[ωB97X-D3(BJ)] gaseous MoO2(OMe)2, name: dimethoxodioxomolybdenum: zero-point energy = 2.472 eV
[ωB97M-V/SMD//B3LYP-D4 with no outer waters] [Ru(C2H7O7P2)(H2O)5]2+ (solvent: water), octahedral, doublet, ligand bound by 1 phosphoryl O, protonated at alcohol O and phosphoryl O ×3; ligand, in any protonation state: 1-hydroxyethane-1,1-diphosphonate: Wiberg bond order from Ru to the ligand's phosphoryl O = 0.49, lowest Wiberg bond order from Ru to water = 0.34, highest Wiberg bond order from Ru to water = 0.42
[harmonic transition-state theory on RPBE//rev-vdW-DF2] the reaction CH3OH* → CH3O* + H* on Al-terminated Al3Ta(110): log10 of the forward rate constant in s⁻¹ (200 °C) = 8.3, log10 of the forward rate constant in s⁻¹ (300 °C) = 9.1, log10 of the forward rate constant in s⁻¹ (400 °C) = 9.7, log10 of the backward rate constant in s⁻¹ (300 °C, per site at unit coverages) = 2.5, log10 of the reaction probability per collision from the gas (300 °C) = -4.9
[ωB97M-V//PBE0-D3(BJ)] the gas-phase reaction Al(C2H5)Br2 → AlHBr2 + C2H4 (remark: this method missed its lab check): reaction enthalpy at 298 K = 130.9 kJ/mol
[r²SCAN] cubic Al (aluminium) [Fm-3m], (310) slab, 15.8 Å slab, relaxed in the 1×1 cell, cut between atomic planes 0.63 Å apart, for the Al atom 1.79 Å below the outermost atom: outward displacement from the bulk site = -0.02 Å, lateral displacement from the bulk site = 0.01 Å, Bader charge = -0.01 e, shortest Al-Al distance = 2.764 Å
[r²SCAN] amorphous phase of In-Ga-Zn-O with 3:1:1 cation stoichiometry, Ga atom (neighbours O at 1.88, 1.92, 1.96 and 1.97 Å; H at 1.86 Å; nearest metal In at 3.01 Å; 1.86 Å from the defect) at an O vacancy holding one H (charge +1; as H on metal; the missing O was bonded to 3 In and 1 Ga; nearest metals Ga at 2.0 Å, In at 2.3 Å, In at 2.4 Å, In at 2.5 Å and In at 2.9 Å) (remark: such values missed their lab check; a learned potential made the glass; the sign means little, as η is near 1): quadrupole coupling C_Q of ⁷¹Ga = -13.8 MHz, field-gradient asymmetry η = 0.94
[r²SCAN] Mo [Im-3m], free-standing 0.47 nm thick (100) film, 3 atomic layers (remark: this method missed its lab check on elements' work functions; magnetic here, unlike the bulk, perhaps spuriously): work function = 3.86 eV
[r2SCAN+rVV10] HfO2:(Sc,Nb) in the polar Pca2₁ phase, on 3.12% and 3.12% of cation sites respectively, stress-free, one quasi-random Hf30ScNbO64 cell, uniform polarization reversal with the polar and spacer layers swapping roles (remark: another path to the same state is lower): volume per cation site (at the transition state) = 35.10 Å³, calculated band gap (at the transition state) = 4.06 eV
[optB88-vdW//r2SCAN+rVV10] a-Si3N4 slab terminated by NH2 (4.3 nm⁻²) and NH (4.3 nm⁻²), reaction C2H7ClNSi* + H* → C2H8ClNSi at a full inhibitor layer of dichlorodimethylsilane (bound by SiMe2Cl2 + H* → SiC2H6Cl* + HCl; 2.6 per nm²), 1.16 nm² cell (remark: r2SCAN+rVV10 missed its lab check on layers' densities and losses; its edge-sharing tetrahedra may be unusually reactive; one patch of a glass that a learned potential made; the products lie above the transition state; the slab has a lower form): activation barrier = 2.33 eV
[r2SCAN+rVV10] silanol-terminated SiO2 (α-cristobalite, (101) face) with 4.9 single ≡Si–OH sites per nm², surface O atom (bonded to Si, and to Hf of the adsorbate; 0.4 Å below the adsorbate-free surface's top heavy atom) beside the adsorbed product of the step O-Hf(NEt2)3* + H → O-Hf(NEt2)2(NEtCHMe)* + H2 (earlier: Hf(NEt2)4 binds at O-H and loses NEt2 as HNEt2), coverage 0.61 per nm² (remark: the product may have lower forms): bond length O-Si = 1.59 Å, bond length O-Hf (to the adsorbate) = 1.99 Å
[r²SCAN] amorphous phase of In-Ga-Zn-O with 1:1:4 cation stoichiometry, In atom (bonded to 5 O; 2.58 Å from the defect) at interstitial H (charge -1; as a hydroxyl; nearest metals Ga at 2.5 Å, In at 2.5 Å, In at 2.6 Å, In at 2.7 Å and Zn at 2.8 Å) (remark: such values missed their lab check, which had only other elements; a learned potential made the glass; it may ionize in a larger cell; metals trap two of the electrons, and in HSE06 such forms are almost never as stable as charge +1; includes a lasting rearrangement of the glass): quadrupole coupling C_Q of ¹¹⁵In = 159 MHz, field-gradient asymmetry η = 0.55
[harmonic transition-state theory on optB88-vdW//rev-vdW-DF2] reaction Sc(cyclo[CCHCHCHCH])* → Sc* + cyclo[CCHCHCHCH]* on Al/Sc-terminated Al3Sc(111) precovered with 10.3 N per nm², 1.16 nm² cell (remark: the same calculation in rev-vdW-DF2 missed its lab check on clean surfaces' barriers; the surface itself rearranges; the barrier may be far too high, as the path may not begin at the reactant's lowest pose; the saddle has no imaginary mode on a rigid slab; the layer rearranges into a higher form than its reference, and a lower one may exist; may include a further rebuilding of the surface): log10 of the backward rate constant in s⁻¹ (300 °C, per site at unit coverages) = 2.2